Crystal, Symmetry, System, Functional, Remark, Result, experimental value
(100) ordered Ba0.5Ca0.5ZrO3 surface, Imm2, 11.7 Å film, AM05, doubtful: it includes the strain energy of another functional's geometry, surface energy per unit area 1.06 J m-2, -
Sc5YN6, P2/m, -, PET-MAD-S 1.6+D3(BJ) (machine-learned potential), -, atomic volume 11.7 Å³/atom, -
(11-20) InN surface, -, 9.0 Å film, optB86b-vdW, doubtful: it includes the strain energy of another functional's geometry, surface energy per unit area 1.53 J m-2, -
(001) C54 TiSi2 surface, -, 8.5 Å film, PBEsol, -, ⟨dNN⟩ 2.499 angstrom; extent of the slab's atomic coordinates along the surface normal 6.390 angstrom; minimum nearest-neighbour distance 2.474 angstrom, -
Cu3Pt2, R-3m, -, PET-MAD-S 1.6 (machine-learned potential), -, formation energy from the elements -0.05 eV atom⁻¹, -
(111) face-centered cubic Zr surface, -, 5.1 Å film, PBEsol, -, theoretical band gap 0.00 eV, "bulk Zr (hexagonal, P63/mmc): band gap 0 eV (a metal, no gap)"
(100) InNi2Sb surface, Pmn21, 7.7 Å film, PET-OMat-S (machine-learned potential), -, surface energy per unit area 1.04 J m-2, -
calcite-type GaBO3, -, "germanium atom occupying a boron lattice site (Ge_B), 1 in 8", HSE03, -, theoretical max. energy gap near EF 3.646 eV; theoretical ε(lowest unoccupied) − ε(highest occupied) 1.147 eV; total spin moment per cell 1 μB; highest spin magnetic moment among all atomic sites 0.132 μB, -
ordered PtS0.5Te0.5, R3m, "2D sheet, 3 layers", PBE+D3(BJ), -, DOS near EF (about ±0.2 eV) 0.528 states/eV per atom, -
(001) ordered Si0.5Ge0.5 surface, C2/m, "20.1 Å film, hydrogen-capped", PBEsol, -, valence band maximum below the vacuum level 4.56 eV, -
BiSb3S3Te3, Cm, "sheet, 1 layer", PBE+D3(BJ), -, formation energy from the elements -0.10 eV atom⁻¹, -
As2Se3, C2/m, "2D sheet, 1 layer", LDA, doubtful: it includes the strain energy of another functional's geometry, formation energy from the elements -0.04 eV atom⁻¹, -
BiSbTe3, -, 2D sheet, HSE06, -, conduction band minimum below the vacuum level 4.19 eV, -
Bi2S3, R-3m, "2D sheet, 3 layers", rev-vdW-DF2, -, valence band maximum below the vacuum level 6.23 eV, -
2H graphite (C), -, "neutral single vacancy (V_C) (site 2 of 2), 36-atom cell", PBE, -, total spin moment per cell 2 μB; highest spin magnetic moment among all atomic sites 0.523 μB, -
ZrHf2Se6, R-3, "2D sheet, 2 layers", HSE06@PBE, -, theoretical direct band gap 2.100 eV, -